TiGeO4 [Cmmm, orthorhombic] | HSE06 | theoretical band gap 2.88 eV
CrAu3 [Pm-3m, cubic] | SevenNet-l3i5 (machine-learned potential) | lowest optical phonon at the zone centre (negative if imaginary) 53.18 cm⁻¹
Cu4Zn2Al [I4/mmm, tetragonal] | PBEsol | volume 13.4 Å³/atom
BeCd3Te4 [I-42m, tetragonal] | PET-OMAD-S (machine-learned potential) | formation energy -0.36 eV/atom